Calculated properties

## titanium nitride (TiN) in Fm-3m, (221) surface, unreconstructed, vicinal to Ti-ended (111), lowest-energy edge termination in PBEsol at midway chemical potentials, whose least coordinated atom is Ti with 3 neighbours, with 0.67 more N atoms per period than the crystal and its terraces would have
LDA on rescaled PBEsol geometries results
remark: not checked against measurements
work function: 4.29 eV
lab value: TiN (Fm-3m): work function 4.7 eV

## nickel (Ni) in Fm-3m, (354) surface, unreconstructed, vicinal to (111)
PBEsol results
remark: not checked against measurements
work function: 4.93 eV
lab value: Ni (fcc, Fm-3m): work function 5.15 eV

## boron phosphide (BP) in F-43m, (111) surface, 18.3 Å slab, cut between atomic planes 1.96 Å apart, with B outermost on one side and P on the other, reconstructed in a cell of 3.21 × 5.55 Å
r2SCAN results
remark: may depend on the slab's thickness
work function (on the side cut with B outermost): 5.20 eV
work function (on the side cut with P outermost): 5.47 eV

## TaN in P-6m2, cleavage through a sheet of interstitial O in the (10-10) plane, WC-type structure, 2.95 O per nm² or 1 per 4 primitive cells of the plane, neutral cell, cut between atomic planes 1.70 Å apart, with N outermost on one side and Ta on the other, with O on the relaxed surface after cleaving
r2SCAN results
remark: r2SCAN probably overstates the clean faces' magnetism; the clean faces are a reconstruction, which may need heat to form
work function (of the face with O, on the side cut with Ta outermost): 6.05 eV

## Al(111) with Cr in a quarter of its top layer
r²SCAN+rVV10 results
remark: the added element's arrangement is assumed
work function: 4.22 eV

## cobalt (Co) in Fm-3m, (401) surface, unreconstructed, vicinal to (100)
PBEsol results
remark: not checked against measurements
work function: 4.52 eV
lab value: Co (fcc, Fm-3m): work function 5 eV

## molybdenum disilicide (MoSi2) in I4/mmm, cleavage fracture on a (001) plane decorated with Ti_Mo substitutional defects, C11b structure, 2.44 Ti per nm² or 1 per 4 primitive cells of the plane, neutral cell, cut between atomic planes 1.33 Å apart, with Si outermost on both sides, with Ti on the relaxed surface after cleaving
r2SCAN results
work function (of the face with Ti): 4.40 eV

## titanium (Ti) in P63/mmc, triangular titanium adatom island (6 atoms) on the (0001)-oriented surface, unreconstructed, one layer high on the crystal's own sites, 6×6 cell, bounded by A steps (square microfacets)
PBEsol results
work function: 3.95 eV

## carbon (C) in Fd-3m, cleavage along a (111) plane decorated with Li interstitials, 4.56 Li per nm² or 1 per 4 primitive cells of the plane, neutral cell, cut between atomic planes 1.54 Å apart, with Li on the relaxed surface after cleaving
r2SCAN results
remark: may depend on the slab's thickness
work function (of the face with Li): 1.08 eV

## CoSi2 in Fm-3m, cleavage through a sheet of Sb on Si sites in the (111) plane, fluorite-type structure, 2.05 Sb per nm² or 1 per 4 primitive cells of the plane, neutral cell, cut between atomic planes 1.53 Å apart, with Si outermost on both sides, with Sb on the relaxed surface after cleaving
r2SCAN results
work function (of the face with Sb): 4.79 eV